{"compound": "the gas-phase dissociation GeF → Ge + F", "method": "B2GP-PLYP-D3(BJ)//ωB97X-D3(BJ)", "remark": "not checked against measurements; an atom's spin-orbit lowering may be too small", "bond strength (BDE, 0 K) [eV]": 5.26}
{"compound": "reaction TaCl4(OSiH3)(g) → TaCl3(OSiH3)(g) + Cl(g)", "method": "PBE0-D3(BJ)//ωB97X-D3(BJ)", "remark": "not checked against measurements", "bond strength (BDE, 0 K) [eV]": 3.87}
{"compound": "loss of NH2 from SnF2(NH2)2 to give SnF2(NH2) in the gas phase", "method": "CCSD(T)//ωB97X-D3(BJ)", "remark": "not checked against measurements", "bond strength (BDE, 0 K) [eV]": 3.18}
{"compound": "reaction AlBr2(g) → AlBr(g) + Br(g)", "method": "CCSD(T)//ωB97X-D3(BJ)", "remark": "not checked against measurements", "bond strength (BDE, 0 K) [eV]": 2.30}
{"compound": "the gas-phase dissociation ZnH(iPr) → Zn(iPr) + H", "method": "ωB97M-V//ωB97X-D3(BJ)", "remark": "not checked against measurements", "bond strength (BDE, 0 K) [eV]": 3.28}
{"compound": "reaction SeF4(g) → SeF3(g) + F(g)", "method": "B2GP-PLYP-D3(BJ)//ωB97X-D3(BJ)", "remark": "not checked against measurements", "bond strength (BDE, 0 K) [eV]": 3.79}
{"compound": "reaction AsOF2(g) → AsF2(g) + O(g)", "method": "CCSD(T)//ωB97X-D3(BJ)", "remark": "not checked against measurements", "bond strength (BDE, 0 K) [eV]": 3.40}
{"compound": "gas-phase dissociation Ru(allyl)I(CO)2 → RuI(CO)2 + allyl", "method": "PBE0-D3(BJ)//ωB97X-D3(BJ)", "remark": "not checked against measurements", "bond strength (BDE, 0 K) [eV]": 2.37}
{"compound": "gas-phase dissociation MoMeCl3 → MoMeCl2 + Cl", "method": "B2GP-PLYP-D3(BJ)//ωB97X-D3(BJ)", "remark": "not checked against measurements", "bond strength (BDE, 0 K) [eV]": 3.84}
{"compound": "gas-phase dissociation PtMe2(cod) → PtMe(cod) + CH3", "system": "cod: 1,5-cyclooctadiene", "method": "r2SCAN-D4//ωB97X-D3(BJ)", "remark": "not checked against measurements", "bond strength (BDE, 0 K) [eV]": 2.87}
{"compound": "the gas-phase dissociation OsI3 → OsI2 + I", "method": "ωB97M-V//ωB97X-D3(BJ)", "remark": "not checked against measurements", "bond strength (BDE, 0 K) [eV]": 1.79}
{"compound": "reaction TaHCl(g) → TaH(g) + Cl(g)", "method": "r2SCAN-D4//ωB97X-D3(BJ)", "remark": "not checked against measurements; includes a large, rough spin-orbit shift; a ground state's spin is unsure", "bond strength (BDE, 0 K) [eV]": 4.98}
{"compound": "the gas-phase dissociation ScCl3(OH2) → ScCl3 + H2O", "method": "r2SCAN-D4//ωB97X-D3(BJ)", "remark": "not checked against measurements", "bond strength (BDE, 0 K) [eV]": 1.23}
{"compound": "gas-phase dissociation Rh(C5Me5)(cod) → Rh(C5Me5) + cod", "system": "cod: 1,5-cyclooctadiene", "method": "ωB97M-V//ωB97X-D3(BJ)", "remark": "not checked against measurements", "bond strength (BDE, 0 K) [eV]": 3.64}
{"compound": "gas-phase dissociation Ge2 → Ge + Ge", "system": "parent molecule: digermanium", "method": "B2GP-PLYP-D3(BJ)//ωB97X-D3(BJ)", "remark": "not checked against measurements; an atom's spin-orbit lowering may be too small", "bond strength (BDE, 0 K) [eV]": 2.81}
{"compound": "gas-phase dissociation IrMeF2 → IrMeF + F", "method": "PBE0-D3(BJ)//ωB97X-D3(BJ)", "remark": "not checked against measurements; a ground state's spin is unsure", "bond strength (BDE, 0 K) [eV]": 4.52}
{"compound": "loss of NH3 from W(CO)(NH3) to give W(CO) in the gas phase", "method": "ωB97M-V//ωB97X-D3(BJ)", "remark": "not checked against measurements; a ground state's spin is unsure", "bond strength (BDE, 0 K) [eV]": 1.65}
{"compound": "gas-phase dissociation Ni(OMe)2 → Ni(OMe) + OCH3", "method": "r2SCAN-D4//ωB97X-D3(BJ)", "remark": "not checked against measurements", "bond strength (BDE, 0 K) [eV]": 3.79}
{"compound": "the gas-phase dissociation triaz → (CH3)2CHNNN + iPr", "system": "parent molecule: the neutral radical of the 1,3-diisopropyltriazenido ligand", "method": "r2SCAN-D4//ωB97X-D3(BJ)", "remark": "not checked against measurements", "bond strength (BDE, 0 K) [eV]": 0.53}
{"compound": "reaction CHF2OCH3(g) → CHF2OCH2(g) + H(g)", "system": "parent molecule: difluoromethyl methyl ether", "method": "PBE0-D3(BJ)//ωB97X-D3(BJ)", "remark": "not checked against measurements", "bond strength (BDE, 0 K) [eV]": 4.08}
{"compound": "gas-phase dissociation MgCl(OEt) → Mg(OEt) + Cl", "method": "PBE0-D3(BJ)//ωB97X-D3(BJ)", "remark": "not checked against measurements", "bond strength (BDE, 0 K) [eV]": 4.65}
{"compound": "the gas-phase dissociation SeOF2 → SeOF + F", "method": "r2SCAN-D4//ωB97X-D3(BJ)", "remark": "not checked against measurements", "bond strength (BDE, 0 K) [eV]": 3.72}
{"compound": "gas-phase dissociation SbCl2(SMe) → SbCl(SMe) + Cl", "method": "ωB97M-V//ωB97X-D3(BJ)", "remark": "not checked against measurements", "bond strength (BDE, 0 K) [eV]": 3.38}
{"compound": "gas-phase dissociation Mg(OH)(OEt) → Mg(OEt) + OH", "method": "ωB97M-V//ωB97X-D3(BJ)", "remark": "not checked against measurements", "bond strength (BDE, 0 K) [eV]": 4.68}